InGaZnO4 (amorphous), O atom (bonded to 1 In and 2 Ga; 3.87 Å from the defect) at interstitial H (charge -1; as a hydroxyl; nearest metals Ga at 2.5 Å, Zn at 2.7 Å, In at 3.0 Å, In at 3.2 Å and Zn at 3.6 Å) by DFT (r2SCAN) (remark: not checked against measurements; a learned potential made the glass; metals trap two of the electrons, and in HSE06 such forms are almost never as stable as charge +1; includes a lasting rearrangement of the glass; without the cell's charged background, about 0.2 eV higher per unit of positive charge; with the core hole its sign may differ) → initial-state ΔBE(O 1s) vs. the O mean in the defect-free film 0.41 eV, O 1s binding energy shift without final-state effects, relative to the same atom in the absence of the defect -0.04 eV